Calculated properties

Crystal	Case	Functional	Remark	Result
amorphous In-Ga-Zn oxide (In:Ga:Zn = 1:1:2)	O atom (bonded to 1 Ga and 2 Zn; 3.03 Å from the defect) at interstitial H (charge +1; as a hydroxyl; nearest metals Zn at 2.4 Å, Zn at 2.6 Å, Zn at 2.9 Å, In at 2.9 Å and In at 3.4 Å)	r2SCAN	such values missed their lab check; a learned potential made the glass	nuclear quadrupole coupling constant C_Q of ¹⁷O 4.86 MHz; electric field gradient asymmetry parameter 0.35
tetragonal Hf0.5Zr0.5O2 (P42/nmc)	Hf16Zr16O64 SQS supercell, one configuration, matched to the polar phase's (001) plane at 0% biaxial strain, own lowest-energy orientation	r2SCAN+rVV10	this method missed its lab check	ΔE vs. polar Pca21 film 58.8 meV per formula unit
Si + Zr system (two neutral atoms in free space)	putative electronic ground state	scalar-relativistic r2SCAN	-	ε_HOMO(R = 1.1 Å) -3.11 eV; ε_HOMO(R = 1.2 Å) -3.46 eV; ε_HOMO(R = 1.3 Å) -3.56 eV; ε_HOMO(R = 1.4 Å) -3.47 eV; ε_HOMO(R = 1.5 Å) -3.16 eV; ε_HOMO(R = 1.6 Å) -3.66 eV
dried amorphous SiO2, with strained, exposed Si and 1.4 free OH per nm²	C atom (bonded to 3 H and C; 0.4 Å above the adsorbate-free surface's top heavy atom) of intact adsorbed SiMe3(NEt2), coverage 0.69 per nm²	r2SCAN on r2SCAN+rVV10 geometries	one small patch, and a learned potential made the glass; the surface is metastable, as it has a lower form	ground-state q_Bader(C) -0.01 e; Bader charge of C with the core hole (hole charge included) -1.12 e; ΔN_Bader of the adsorbate (core-hole state minus ground state, overestimates charge transfer) 0.07